According to r²SCAN+rVV10, F-covered Si(100) at 10.2 F atoms/nm², starting from the clean p(2×2) buckled-dimer surface (lateral cell area of 1.18 nm²) (remark: a rebuilt layer, which a real surface needn't reach) has a back bonds broken per computational cell of 2.
At the r²SCAN+rVV10 level, a rearranged form of amorphous Si3N4 with NH2 and NH, after replacing 2.6 NH2 per nm² by F (1.16 nm² cell) (remark: one patch of a glass that a learned potential made) shows a back bonds broken per computational cell of 0.0.